HSE06@PBE run on rhombohedral lithium hexafluoroaurate in R-3, No. 148, (10-10) surface plane, 5.8 Å thick layer finished: E_vac − E_VBM = 9.77 eV
PBEsol0 run on O5S3W4, neutral O vacancy (VO) (site 4 of 4) in a sheet, simulation box of 36 atoms (remark: doubtful) finished: E_vac − E_VBM = 5.94 eV
DFT (LDA) run on wurtzite zinc sulfide, (10-10) surface plane, 13.1 Å thick layer finished: E_vac − E_VBM = 5.95 eV; vs experiment: ZnS (phase not stated): ionisation energy 7.5 eV
DFT-PBE run on pseudobrookite magnesium dititanate, (001) surface plane, 15.0 Å thick layer finished: E_vac − E_VBM = 6.12 eV
r2SCANh run on rhombohedral GePt2SiTi2 in R3m, No. 160, (11-20) surface plane, 10.4 Å thick layer finished: E_vac − E_VBM = 4.47 eV
DFT-PBEsol run on trigonal AsBrZr in P3m1, No. 156, two-dimensional structure, 3-layer stack (remark: doubtful) finished: E_vac − E_VBM = 6.04 eV
DFT-PBE run on trigonal Mg6S3SeTe2 in P31m, No. 157, (10-10) surface plane, 12.8 Å thick layer finished: E_vac − E_VBM = 5.95 eV
HSE06@PBE run on trigonal HSi3 in P-3m1, No. 164, two-dimensional structure, number of layers: 1 finished: E_vac − E_VBM = 4.96 eV